[hybrid DFT (HSE06)] Ir₂La₅O₁₂ (space group C2/m, monoclinic): calculated bandgap energy = 0.8 eV
[DFT (r2SCAN)] La2Mn3ZnGe4 (space group P42/mcm), (101) surface: E_vac − EF = 4.0 eV
[DFT (r2SCAN)] AlPtAc (space group P2₁3, cubic): bulk modulus B = 77 GPa
[DFT (r2SCAN)] Ni₆TiGe (space group Fm-3m, cubic): calculated density = 8.77 g/cc, signed distance to the hull of all other phases (positive above) = 47 meV/atom, cohesive energy Ec = 4.87 eV/atom, DOS(EF) = 0.26 per eV per atom
[r2SCAN with independent particles and HSE06's gap, at long wavelengths] CuCsO (space group Cmcm, orthorhombic), gap: HSE06, wavelength: 589, thickness: 500: static refractive index in the independent-particle approximation = 1.87, long-wavelength birefringence in the independent-particle approximation = 0.235
[DFT (r2SCAN)] Sc₂GeO₅ (space group C2/c, monoclinic), elements: metals: lowest antisite pair formation energy = 0.92 eV
[DFT (r2SCAN)] (-111) Sn₃Au₈ surface (space group P-1, triclinic): surface energy per unit area = 0.5 J/m^2
[DFT (r2SCAN)] (1-20) Cr₁₂CdBa₁₇S₃₆ surface (space group P1, triclinic): surface energy per unit area = 0.6 J/m^2